## Zr₂NiRu (P4/mmm)
r2SCAN results
average QTAIM charge of Zr: 1.46 e
average QTAIM charge of Ni: -1.31 e
average QTAIM charge of Ru: -1.61 e

## Y₆TeSe₅ (C2/m)
r²SCAN+rVV10 results
average QTAIM charge of Y: 1.66 e
average QTAIM charge of Te: -1.50 e
average QTAIM charge of Se: -1.69 e

## Mg3PtO2(BO3)2 (C2/m)
r2SCAN results
average QTAIM charge of Mg: 1.77 e
average QTAIM charge of Pt: 1.58 e
average QTAIM charge of B: 2.41 e
average QTAIM charge of O: -1.46 e

## MgAg₈Ga₄ (C2/m)
r2SCAN results
average QTAIM charge of Mg: 1.58 e
average QTAIM charge of Ag: -0.24 e
average QTAIM charge of Ga: 0.09 e

## La₄Au₃Ga (Pmm2)
r2SCAN results
average QTAIM charge of La: 1.43 e
average QTAIM charge of Au: -1.52 e
average QTAIM charge of Ga: -1.17 e

## TlCdVCl₆ (C2/c)
r²SCAN+U+rVV10 results
average QTAIM charge of Tl: 0.80 e
average QTAIM charge of Cd: 1.23 e
average QTAIM charge of V: 1.79 e
average QTAIM charge of Cl: -0.64 e

## Sc₆Cu₅In (Cmmm)
r2SCAN results
average QTAIM charge of Sc: 1.48 e
average QTAIM charge of Cu: -1.49 e
average QTAIM charge of In: -1.43 e

## Pb₂Ti₃O₈ (C2/m)
r²SCAN+rVV10 results
average QTAIM charge of Pb: 1.46 e
average QTAIM charge of Ti: 2.32 e
average QTAIM charge of O: -1.23 e

## Ni₂TiGa (P6₃/mmc)
r2SCAN results
average QTAIM charge of Ni: -0.70 e
average QTAIM charge of Ti: 1.39 e
average QTAIM charge of Ga: 0.01 e

## Ba₈Sn₂Bi (C2/m)
r2SCAN results
average QTAIM charge of Ba: 0.82 e
average QTAIM charge of Sn: -2.27 e
average QTAIM charge of Bi: -2.05 e

## La₃PdSi₃ (C2/m)
r2SCAN results
average QTAIM charge of La: 1.37 e
average QTAIM charge of Pd: -1.04 e
average QTAIM charge of Si: -1.03 e

## HfGeSe₃ (Pnma)
r²SCAN+rVV10 results
average QTAIM charge of Hf: 2.08 e
average QTAIM charge of Ge: 0.72 e
average QTAIM charge of Se: -0.93 e

## CsCl-type neptunium monoarsenide
r2SCAN results
average QTAIM charge of Np: 1.32 e
average QTAIM charge of As: -1.32 e

## Y5Mg4Al (P4/mmm)
r2SCAN results
average QTAIM charge of Y: 1.08 e
average QTAIM charge of Mg: -0.87 e
average QTAIM charge of Al: -1.95 e

## Fe₂(PO₄)₃ (R-3c)
r²SCAN+U results
average QTAIM charge of Fe: 2.10 e
average QTAIM charge of P: 3.91 e
average QTAIM charge of O: -1.33 e

## DyOs₂ (P6₃/mmc)
r2SCAN results
average QTAIM charge of Dy: 1.56 e
average QTAIM charge of Os: -0.78 e

## C₁₅H₁₈ClIN₂O₂Pt (P-1)
r²SCAN+rVV10 results
average QTAIM charge of N: -1.27 e
average QTAIM charge of H: 0.07 e
average QTAIM charge of Pt: 0.83 e
average QTAIM charge of C: 0.25 e
average QTAIM charge of O: -1.20 e
average QTAIM charge of I: -0.43 e

## MnPt₂ (Cmcm)
r2SCAN results
average QTAIM charge of Mn: 1.05 e
average QTAIM charge of Pt: -0.52 e

## Ba4RhGa3 (Pmm2)
r2SCAN results
average QTAIM charge of Ba: 1.07 e
average QTAIM charge of Rh: -1.48 e
average QTAIM charge of Ga: -0.93 e

## SrNi₄Si₂ (I4/mcm)
r2SCAN results
average QTAIM charge of Sr: 1.31 e
average QTAIM charge of Ni: -0.33 e
average QTAIM charge of Si: 0.01 e

## KThCl₅ (C2/c)
r²SCAN+rVV10 results
average QTAIM charge of K: 0.89 e
average QTAIM charge of Th: 2.62 e
average QTAIM charge of Cl: -0.70 e

## KCoMnS₃ (P2₁/m)
r2SCAN results
average QTAIM charge of K: 0.83 e
average QTAIM charge of Co: 0.82 e
average QTAIM charge of Mn: 1.31 e
average QTAIM charge of S: -0.99 e

## C₁₄H₁₈N₄Se₂ (P-1)
r²SCAN+rVV10 results
average QTAIM charge of C: 0.29 e
average QTAIM charge of H: 0.05 e
average QTAIM charge of N: -1.29 e
average QTAIM charge of Se: 0.11 e

## Nb₂CoIrSn₂ (Pm)
r2SCAN results
average QTAIM charge of Nb: 1.26 e
average QTAIM charge of Co: -1.00 e
average QTAIM charge of Ir: -1.77 e
average QTAIM charge of Sn: 0.12 e